Relaxed structures from a DFT study of Re on Al's site in InAl3P4 (P-43m)

They can include metastable forms and reference structures, such as a clean host or a free molecule. Learned potentials proposed many of the starting structures, and made any amorphous part.

A periodic cell (Al17In6P24Re, charge +1, net moment 1 μB), relaxed in HSE06:
48
Lattice="-5.5794 -5.5794 5.5794 -5.5794 5.5794 5.5794 -5.5794 0 -11.1589" pbc="T T T"
P -7.015 1.505 -7.073
P -9.71 4.133 -7.017
Al -8.365 -2.754 -5.601
In -11.15 -0.002 -5.582
In -5.543 0.001 -5.586
Al -8.376 2.824 -5.555
P -9.732 -4.072 -4.081
P -12.594 -1.498 -4.063
P -7.031 -1.442 -4.143
P -9.715 1.458 -4.134
Re -11.162 -2.792 -2.786
Al -13.967 0.023 -2.756
Al -8.355 0.025 -2.825
Al -2.79 -0.006 -2.789
Al -11.161 2.798 -2.79
Al -5.575 2.787 -2.782
P -7.023 -4.122 -1.462
P -9.726 -1.498 -1.514
P -4.121 -1.463 -1.461
P -7.027 1.442 -1.458
P -9.699 4.116 -1.453
P -12.611 1.462 -1.447
Al -8.356 -2.817 0.005
In -11.172 0.002 -0.001
In -5.573 -0.01 -0.007
In -0.037 -0.002 0.002
Al -8.356 2.779 -0.004
P -7.038 -1.457 1.441
P -9.688 1.435 1.44
P -9.704 -4.124 1.455
P -12.606 -1.441 1.464
P -4.137 1.458 1.464
P -7.039 4.119 1.459
Al -5.588 -2.792 2.782
Al -13.944 -0.003 2.816
Al -8.369 -0.02 2.79
Al -2.798 -0.005 2.764
Al -11.145 2.785 2.771
Al -5.598 2.785 2.807
P -7.037 -4.122 4.126
P -9.701 -1.459 4.135
P -4.134 -1.443 4.117
P -7.053 1.436 4.141
Al -8.383 -2.816 5.576
In -11.164 -0.011 5.582
Al -8.385 2.78 5.585
P -9.714 1.443 7.038
P -7.04 4.118 7.033

A periodic cell (Al17In6P24Re, charge +3, net moment 1 μB), relaxed in DD-RSH-CAM with forces of up to 0.13 eV/Å left:
48
Lattice="-5.5794 -5.5794 5.5794 -5.5794 5.5794 5.5794 -5.5794 0 -11.1589" pbc="T T T"
P -7.001 1.542 -7.123
P -9.699 4.118 -7.035
Al -8.353 -2.724 -5.636
In -11.108 0.013 -5.613
In -5.495 -0.028 -5.546
Al -8.382 2.861 -5.534
P -7.049 -1.454 -4.138
P -9.699 1.464 -4.143
P -9.745 -4.027 -4.031
P -12.6 -1.529 -4.039
Re -11.163 -2.774 -2.787
Al -2.788 -0.026 -2.793
Al -8.332 0.05 -2.849
Al -11.153 2.789 -2.796
Al -5.578 2.78 -2.754
Al -13.985 0.048 -2.735
P -7.031 -4.109 -1.479
P -9.722 -1.524 -1.543
P -4.111 -1.477 -1.468
P -12.614 1.471 -1.452
P -9.702 4.094 -1.454
P -7.033 1.432 -1.45
Al -8.333 -2.851 0.032
In -11.211 0.017 0.024
In -5.56 -0.022 -0.014
In -0.077 -0.032 -0.047
Al -8.351 2.766 0.003
P -7.035 -1.461 1.433
P -9.672 1.417 1.439
P -9.704 -4.111 1.478
P -12.611 -1.451 1.489
P -4.121 1.47 1.471
P -7.044 4.108 1.458
Al -5.575 -2.796 2.748
Al -2.801 -0.035 2.708
Al -8.366 -0.044 2.784
Al -11.13 2.776 2.763
Al -5.612 2.77 2.801
Al -13.932 -0.033 2.862
P -7.028 -4.11 4.092
P -9.695 -1.461 4.133
P -4.121 -1.451 4.089
P -7.068 1.418 4.137
Al -8.401 -2.853 5.534
In -11.171 -0.021 5.579
Al -8.385 2.767 5.574
P -9.704 1.431 7.025
P -7.027 4.095 7.027

A periodic cell (Al17In6P24Re, charge +2, net moment 2 μB), relaxed in DD-RSH-CAM:
48
Lattice="-5.5794 -5.5794 5.5794 -5.5794 5.5794 5.5794 -5.5794 0 -11.1589" pbc="T T T"
P -7.002 1.509 -7.082
P -9.707 4.13 -7.027
Al -8.36 -2.727 -5.608
In -11.13 0.014 -5.6
In -5.525 -0.01 -5.565
Al -8.381 2.851 -5.55
P -9.746 -4.064 -4.068
P -12.588 -1.501 -4.067
P -7.038 -1.448 -4.131
P -9.701 1.468 -4.139
Re -11.163 -2.78 -2.783
Al -8.346 0.038 -2.841
Al -2.79 -0.012 -2.791
Al -11.16 2.792 -2.79
Al -5.584 2.785 -2.765
Al -13.975 0.034 -2.738
P -7.024 -4.114 -1.464
P -9.731 -1.502 -1.51
P -4.114 -1.468 -1.462
P -7.044 1.441 -1.452
P -9.703 4.105 -1.455
P -12.623 1.473 -1.442
Al -8.346 -2.842 0.025
In -11.192 0.016 0.017
In -5.574 -0.017 -0.011
In -0.056 -0.009 -0.017
Al -8.363 2.776 0.005
P -7.044 -1.46 1.442
P -9.688 1.433 1.45
P -9.707 -4.115 1.474
P -12.617 -1.44 1.479
P -4.138 1.464 1.463
P -7.044 4.115 1.458
Al -2.802 -0.013 2.727
Al -5.579 -2.792 2.765
Al -8.37 -0.025 2.79
Al -11.139 2.786 2.777
Al -5.602 2.786 2.8
Al -13.939 -0.012 2.852
P -7.035 -4.113 4.105
P -9.696 -1.464 4.134
P -4.124 -1.442 4.103
P -7.053 1.435 4.131
Al -8.394 -2.842 5.556
In -11.163 -0.015 5.584
Al -8.379 2.775 5.576
P -9.698 1.441 7.034
P -7.037 4.105 7.034

A periodic cell (Al17In6P24Re, charge -1, net moment 1 μB), relaxed in DD-RSH-CAM:
48
Lattice="-5.5794 -5.5794 5.5794 -5.5794 5.5794 5.5794 -5.5794 0 -11.1589" pbc="T T T"
P -7.052 -1.427 -9.675
Al -8.399 0.025 -8.332
P -7.07 1.523 -7.057
P -9.711 -1.454 -7.004
Al -8.35 -2.788 -5.561
In -5.604 0.047 -5.616
Al -8.407 2.791 -5.577
In -11.149 -5.528 -5.525
In -11.191 -0.033 -5.52
P -9.687 -4.054 -4.075
P -7.019 -1.435 -4.123
P -9.717 1.458 -4.102
P -12.618 -1.506 -4.042
Re -11.173 -2.816 -2.782
Al -5.578 -2.778 -2.791
Al -13.96 -0.006 -2.777
Al -8.377 -0.008 -2.781
Al -2.799 0.022 -2.779
Al -11.169 2.796 -2.781
P -9.72 -1.515 -1.522
P -12.618 1.459 -1.456
P -7.053 1.48 -1.462
P -9.704 4.148 -1.465
P -7.021 -4.117 -1.449
P -4.127 -1.445 -1.445
Al -8.372 -2.772 -0.018
In -11.143 -0.038 -0.045
In -5.608 0.01 0.002
Al -8.389 2.81 -0.001
P -9.699 -4.108 1.449
P -12.624 -1.454 1.446
P -9.718 1.457 1.448
P -7.054 -1.452 1.474
P -4.158 1.461 1.47
P -7.049 4.138 1.464
Al -11.163 -2.778 2.779
Al -5.593 -2.777 2.818
Al -13.936 0.024 2.774
Al -8.379 0.021 2.799
Al -5.601 2.801 2.811
P -7.058 -4.106 4.149
P -9.7 -1.455 4.124
P -4.16 4.143 4.143
P -7.042 1.458 4.151
Al -8.385 -2.773 5.619
In -11.147 0.009 5.592
Al -8.368 2.81 5.603
P -9.707 1.478 7.06

A periodic cell (Al17In6P24Re, charge -2), relaxed in DD-RSH-CAM:
48
Lattice="-5.5794 -5.5794 5.5794 -5.5794 5.5794 5.5794 -5.5794 0 -11.1589" pbc="T T T"
P -7.062 -1.423 -9.663
Al -8.404 0.04 -8.309
P -7.066 1.533 -7.07
P -9.697 -1.466 -6.986
In -5.613 0.05 -5.634
Al -8.416 2.771 -5.606
In -11.142 -5.52 -5.504
Al -8.34 -2.805 -5.533
In -11.19 -0.054 -5.499
P -9.685 -4.044 -4.06
P -7.006 -1.438 -4.114
P -9.709 1.449 -4.095
P -12.621 -1.525 -4.032
Re -11.173 -2.819 -2.782
Al -5.565 -2.777 -2.795
Al -8.381 -0.03 -2.769
Al -2.804 0.033 -2.782
Al -11.172 2.784 -2.78
P -7.009 -4.113 -1.456
P -9.714 -1.536 -1.533
P -12.632 1.448 -1.465
P -7.061 1.489 -1.463
P -9.695 4.155 -1.48
P -4.124 -1.437 -1.441
In -11.14 -0.056 -0.071
Al -8.366 -2.765 -0.034
In -5.614 0.019 0.001
Al -8.396 2.822 -0.003
P -9.704 -4.103 1.437
P -12.634 -1.466 1.423
P -9.717 1.453 1.441
P -7.052 -1.445 1.478
P -4.163 1.463 1.473
P -7.051 4.148 1.465
Al -11.172 -2.772 2.771
Al -5.594 -2.769 2.833
Al -13.925 0.036 2.752
Al -8.375 0.033 2.803
Al -5.605 2.802 2.81
P -9.705 -1.45 4.117
P -4.175 4.142 4.14
P -7.062 -4.107 4.159
P -7.032 1.46 4.159
Al -8.389 -2.763 5.633
In -11.141 0.018 5.592
Al -8.363 2.815 5.608
P -9.709 1.49 7.067
Al -8.382 -0.028 8.367

A periodic cell (Al17In6P24Re, charge +4), relaxed in DD-RSH-CAM with forces of up to 0.21 eV/Å left:
48
Lattice="-5.5794 -5.5794 5.5794 -5.5794 5.5794 5.5794 -5.5794 0 -11.1589" pbc="T T T"
P -6.933 1.563 -7.122
Al -8.325 -2.702 -5.647
In -11.104 0.042 -5.631
In -5.482 -0.053 -5.519
Al -8.412 2.879 -5.519
P -7.05 -1.465 -4.118
P -9.697 1.456 -4.132
P -12.612 4.095 -4.12
P -9.82 -4.009 -4.024
P -12.559 -1.516 -4.037
Re -11.163 -2.751 -2.78
Al -2.788 -0.028 -2.792
Al -8.316 0.057 -2.845
Al -11.156 2.789 -2.794
Al -5.589 2.782 -2.744
P -7.04 -4.09 -1.49
P -9.764 -1.512 -1.531
P -4.11 -1.466 -1.463
P -12.621 1.465 -1.455
P -9.706 4.093 -1.458
P -7.033 1.434 -1.432
In -5.551 -0.015 -0.004
Al -8.351 2.772 0.014
Al -8.318 -2.852 0.053
In -11.218 0.046 0.05
P -7.031 -1.448 1.437
P -9.708 -4.096 1.484
P -12.611 -1.451 1.484
P -9.663 1.426 1.45
P -4.118 1.487 1.49
P -7.045 4.116 1.457
Al -5.575 -2.794 2.743
Al -2.828 -0.053 2.699
Al -8.37 -0.043 2.79
Al -11.115 2.779 2.772
Al -5.627 2.776 2.804
Al -13.911 -0.052 2.883
P -7.034 -4.093 4.095
P -9.711 -1.451 4.138
P -4.131 -1.455 4.101
P -7.078 1.425 4.134
P -4.121 4.113 4.117
Al -8.424 -2.85 5.524
In -5.681 5.525 5.512
In -11.186 -0.012 5.576
Al -8.391 2.772 5.569
P -9.709 1.436 7.017
Al -8.427 0.054 8.427

A periodic cell (Al17In6P24Re, charge -4), relaxed in DD-RSH-CAM:
48
Lattice="-5.5794 -5.5794 5.5794 -5.5794 5.5794 5.5794 -5.5794 0 -11.1589" pbc="T T T"
P -7.037 -1.414 -9.682
Al -8.349 0.05 -8.282
P -7.02 1.607 -7.113
P -9.688 -1.441 -6.955
P -9.711 4.129 -7.024
In -5.656 0.066 -5.666
Al -8.398 2.729 -5.569
In -11.064 -5.512 -5.497
Al -8.395 -2.819 -5.467
P -6.99 -1.438 -4.117
P -9.751 1.412 -4.088
P -9.808 -3.962 -3.965
P -12.627 -1.569 -3.993
Al -8.301 0.026 -2.784
Al -2.792 0.028 -2.786
Al -11.18 2.79 -2.755
Re -11.096 -2.56 -2.573
P -6.988 -4.112 -1.456
P -4.128 -1.435 -1.453
P -12.689 1.517 -1.454
P -9.696 4.159 -1.459
P -9.394 -1.403 -1.352
P -7.008 1.538 -1.449
In -11.651 -0.652 -0.639
In -5.61 0.016 0.007
Al -8.451 2.769 0.04
Al -8.262 -2.791 0.056
P -9.845 1.353 1.312
P -9.704 -4.113 1.437
P -12.698 -1.473 1.512
P -4.133 1.46 1.468
P -7.05 4.128 1.461
P -7.002 -1.421 1.553
Al -8.434 0.11 2.73
Al -11.092 2.757 2.728
Al -11.147 -2.728 2.767
Al -13.982 0.09 2.754
Al -5.577 2.806 2.815
Al -5.554 -2.758 2.864
P -9.661 -1.433 4.096
P -7.05 1.476 4.139
P -7.027 -4.128 4.151
Al -8.345 -2.755 5.614
In -11.144 -0.011 5.566
Al -8.366 2.827 5.603
In -5.683 -0.077 5.67
P -9.732 1.488 7.039
Al -8.36 -0.005 8.347

A periodic cell (Al17In6P24Re, charge -3, net moment 1 μB), relaxed in DD-RSH-CAM:
48
Lattice="-5.5794 -5.5794 5.5794 -5.5794 5.5794 5.5794 -5.5794 0 -11.1589" pbc="T T T"
P -7.038 -1.406 -9.663
Al -8.37 0.077 -8.312
P -9.666 -1.452 -7.005
P -7.06 1.565 -7.035
Al -8.337 -2.823 -5.558
In -5.636 0.069 -5.61
Al -8.415 2.756 -5.574
In -11.113 -5.508 -5.519
In -11.196 -0.082 -5.514
P -9.692 -4.007 -4.09
P -12.608 -1.57 -4.073
P -7.025 -1.452 -4.111
P -9.725 1.422 -4.09
Re -11.168 -2.82 -2.77
Al -5.581 -2.769 -2.78
Al -13.915 -0.062 -2.804
Al -8.414 -0.065 -2.75
Al -2.795 0.031 -2.777
Al -11.166 2.772 -2.777
P -9.715 -1.573 -1.48
P -12.606 1.425 -1.464
P -7.076 1.482 -1.46
P -9.715 4.171 -1.465
P -7.025 -4.098 -1.432
P -4.128 -1.429 -1.432
Al -8.37 -2.752 0.017
In -11.127 -0.08 -0.045
In -5.612 0.036 0.013
Al -8.404 2.832 -0.005
P -12.663 -1.445 1.448
P -9.712 -4.105 1.469
P -7.028 -1.432 1.51
P -9.725 1.476 1.453
P -4.145 1.486 1.461
P -7.044 4.152 1.458
Al -11.197 -2.76 2.773
Al -5.559 -2.765 2.833
Al -13.964 0.074 2.762
Al -8.374 0.054 2.804
Al -5.592 2.81 2.809
P -7.042 -4.105 4.14
P -9.723 -1.434 4.096
P -4.147 4.128 4.138
P -7.025 1.476 4.156
Al -8.377 -2.749 5.591
In -11.137 0.034 5.591
Al -8.345 2.832 5.612
P -9.676 1.484 7.066

A periodic cell (Al17In6P24Re, net moment 2 μB), relaxed in DD-RSH-CAM:
48
Lattice="-5.5794 -5.5794 5.5794 -5.5794 5.5794 5.5794 -5.5794 0 -11.1589" pbc="T T T"
P -7.05 -1.443 -9.682
P -7.099 1.523 -7.073
P -9.71 -1.469 -7.018
Al -8.324 -2.775 -5.59
In -5.564 0.055 -5.641
Al -8.416 2.803 -5.565
In -11.174 -5.526 -5.522
In -11.172 -0.056 -5.525
P -6.996 -1.425 -4.157
P -9.643 -4.058 -4.081
P -9.719 1.446 -4.114
P -12.652 -1.518 -4.04
Re -11.162 -2.824 -2.79
Al -8.344 0.003 -2.814
Al -2.79 0.001 -2.789
Al -11.161 2.793 -2.79
P -7.001 -4.123 -1.467
P -9.67 -1.524 -1.54
P -4.117 -1.464 -1.461
P -12.605 1.45 -1.466
P -7.033 1.462 -1.472
P -9.69 4.135 -1.476
In -11.147 -0.054 -0.06
Al -8.342 -2.802 -0.015
In -5.59 -0.007 -0.009
Al -8.372 2.79 -0.013
P -9.688 -4.118 1.443
P -12.608 -1.466 1.439
P -9.701 1.427 1.421
P -7.043 -1.46 1.457
P -4.158 1.457 1.469
P -7.044 4.117 1.459
Al -11.15 -2.792 2.776
Al -5.595 -2.79 2.802
Al -13.909 0.003 2.783
Al -8.371 -0.002 2.79
Al -2.831 0.003 2.799
Al -11.139 2.789 2.759
Al -5.604 2.788 2.82
P -7.054 -4.116 4.139
P -9.699 -1.463 4.119
P -7.042 1.427 4.159
P -4.165 4.15 4.156
Al -8.399 -2.799 5.596
In -11.147 -0.007 5.587
Al -8.369 2.791 5.593
P -9.709 1.466 7.053
Al -8.399 0.005 8.394

A periodic cell (Al17In6P24Re), relaxed in DD-RSH-CAM:
48
Lattice="-5.5794 -5.5794 5.5794 -5.5794 5.5794 5.5794 -5.5794 0 -11.1589" pbc="T T T"
P -7.016 1.496 -7.073
In -11.159 -5.574 -5.57
Al -8.374 -2.775 -5.582
In -11.163 -0.01 -5.566
In -5.58 0.005 -5.592
Al -8.368 2.803 -5.574
P -9.729 -4.083 -4.081
P -12.594 -1.499 -4.078
P -7.037 -1.45 -4.127
P -9.701 1.461 -4.128
Re -11.162 -2.789 -2.787
Al -13.951 0.006 -2.777
Al -8.37 0.007 -2.802
Al -2.79 0.001 -2.79
Al -11.162 2.788 -2.79
Al -5.58 2.786 -2.789
P -7.027 -4.125 -1.455
P -15.283 -1.453 -1.452
P -9.726 -1.501 -1.5
P -4.121 -1.463 -1.459
P -12.623 1.463 -1.451
P -7.043 1.456 -1.456
P -9.704 4.119 -1.458
Al -8.367 -2.804 -0.001
In -11.158 -0.009 -0.017
In -5.583 -0.007 -0.006
Al -8.374 2.789 -0.001
P -9.703 -4.125 1.456
P -7.044 -1.458 1.455
P -1.458 -1.458 1.458
P -12.613 -1.447 1.459
P -9.706 1.448 1.451
P -4.135 1.454 1.457
P -7.038 4.119 1.458
Al -5.583 -2.793 2.788
Al -13.948 0.002 2.8
Al -8.371 -0.002 2.789
Al -2.794 0.001 2.781
Al -11.159 2.79 2.783
Al -5.583 2.79 2.797
P -7.039 -4.124 4.124
P -9.695 -1.461 4.122
P -4.128 -1.45 4.12
P -7.037 1.448 4.129
Al -8.374 -2.803 5.582
In -11.155 -0.007 5.581
Al -8.367 2.789 5.582
P -9.699 1.456 7.036

A periodic cell (Al17In6P24Re, charge -2, net moment 2 μB), relaxed in DD-RSH-CAM:
48
Lattice="-5.5794 -5.5794 5.5794 -5.5794 5.5794 5.5794 -5.5794 0 -11.1589" pbc="T T T"
P -7.034 -1.414 -9.675
Al -8.36 0.066 -8.327
P -9.676 -1.445 -7.024
P -7.049 1.559 -7.035
Al -8.352 -2.818 -5.581
In -5.64 0.06 -5.6
Al -8.404 2.76 -5.558
In -11.117 -5.521 -5.541
In -11.196 -0.063 -5.54
P -9.711 -4.017 -4.104
P -12.625 -1.549 -4.107
P -7.039 -1.457 -4.117
P -9.732 1.426 -4.094
Re -11.169 -2.783 -2.779
Al -5.597 -2.778 -2.778
Al -13.926 -0.049 -2.806
Al -8.41 -0.049 -2.755
Al -2.797 0.017 -2.779
Al -11.167 2.782 -2.779
Al -5.615 2.807 -2.809
P -9.709 -1.551 -1.453
P -12.605 1.429 -1.468
P -7.068 1.472 -1.461
P -9.723 4.166 -1.46
P -7.04 -4.108 -1.427
P -4.131 -1.445 -1.44
Al -8.372 -2.762 0.034
In -11.136 -0.06 -0.026
In -5.608 0.018 0.009
Al -8.403 2.818 -0.009
P -9.713 -4.117 1.471
P -12.66 -1.44 1.462
P -7.03 -1.441 1.506
P -9.724 1.475 1.458
P -4.14 1.476 1.451
P -7.048 4.136 1.456
Al -5.565 -2.772 2.825
Al -8.379 0.036 2.8
Al -13.978 0.067 2.767
Al -5.586 2.805 2.8
P -7.044 -4.114 4.129
P -9.729 -1.445 4.092
P -7.035 1.475 4.143
P -4.137 4.121 4.136
Al -8.384 -2.761 5.568
In -11.145 0.018 5.589
Al -8.354 2.822 5.608
P -9.687 1.474 7.06

A periodic cell (Al17In6P24Re, charge +1, net moment 3 μB), relaxed in DD-RSH-CAM:
48
Lattice="-5.5794 -5.5794 5.5794 -5.5794 5.5794 5.5794 -5.5794 0 -11.1589" pbc="T T T"
P -7.047 -1.447 -9.684
P -7.106 1.521 -7.081
P -9.711 -1.467 -7.018
Al -8.314 -2.757 -5.602
In -5.547 0.05 -5.633
Al -8.427 2.824 -5.554
In -11.191 -5.531 -5.53
In -11.17 -0.043 -5.541
P -6.993 -1.427 -4.16
P -9.639 -4.057 -4.072
P -9.72 1.445 -4.12
P -12.682 -1.509 -4.047
Re -11.163 -2.798 -2.788
Al -8.32 0.024 -2.838
Al -2.79 -0.004 -2.789
Al -11.16 2.795 -2.79
P -6.994 -4.121 -1.47
P -9.641 -1.515 -1.532
P -4.113 -1.467 -1.463
P -12.603 1.449 -1.461
P -7.032 1.459 -1.465
P -9.691 4.13 -1.474
Al -8.319 -2.829 0.005
In -11.15 -0.042 -0.044
In -5.586 -0.014 -0.014
Al -8.368 2.787 -0.01
P -9.69 -4.116 1.449
P -12.606 -1.464 1.44
P -9.692 1.423 1.423
P -7.038 -1.458 1.455
P -4.165 1.459 1.471
P -7.047 4.115 1.461
Al -11.152 -2.794 2.783
Al -5.591 -2.791 2.795
Al -13.895 -0.011 2.811
Al -8.37 -0.011 2.79
Al -2.845 -0.011 2.769
Al -11.128 2.787 2.758
Al -5.615 2.787 2.82
P -7.051 -4.113 4.132
P -9.703 -1.461 4.12
P -7.051 1.425 4.158
P -4.17 4.148 4.158
Al -8.422 -2.825 5.575
In -11.151 -0.014 5.591
Al -8.373 2.79 5.591
P -9.71 1.462 7.047
Al -8.424 0.025 8.418

A periodic cell (Al17In6P24Re, charge +1, net moment 1 μB), relaxed in DD-RSH-CAM:
48
Lattice="-5.5794 -5.5794 5.5794 -5.5794 5.5794 5.5794 -5.5794 0 -11.1589" pbc="T T T"
P -7.019 1.509 -7.075
P -9.709 4.131 -7.018
Al -8.365 -2.755 -5.601
In -11.151 -0.003 -5.58
In -5.543 0.002 -5.588
Al -8.377 2.824 -5.555
P -9.728 -4.068 -4.078
P -12.598 -1.501 -4.059
P -7.032 -1.444 -4.142
P -9.713 1.46 -4.132
Re -11.162 -2.793 -2.785
Al -13.967 0.022 -2.755
Al -8.354 0.025 -2.825
Al -2.79 -0.005 -2.789
Al -11.161 2.798 -2.79
Al -5.575 2.787 -2.783
P -7.024 -4.119 -1.466
P -9.722 -1.501 -1.518
P -4.118 -1.465 -1.464
P -7.029 1.444 -1.461
P -9.696 4.113 -1.456
P -12.613 1.464 -1.449
Al -8.356 -2.817 0.004
In -11.171 0 -0.003
In -5.573 -0.01 -0.007
In -0.037 0 0.004
Al -8.355 2.779 -0.004
P -7.04 -1.46 1.443
P -9.685 1.437 1.441
P -9.701 -4.121 1.457
P -12.609 -1.443 1.466
P -4.136 1.46 1.467
P -7.042 4.117 1.462
Al -5.588 -2.792 2.782
Al -13.944 -0.002 2.816
Al -8.369 -0.02 2.79
Al -2.797 -0.004 2.764
Al -11.144 2.786 2.769
Al -5.599 2.785 2.808
P -7.04 -4.12 4.124
P -9.699 -1.462 4.133
P -4.131 -1.445 4.115
P -7.056 1.437 4.139
Al -8.384 -2.816 5.577
In -11.164 -0.011 5.582
Al -8.386 2.78 5.585
P -9.712 1.445 7.041
P -7.043 4.115 7.035
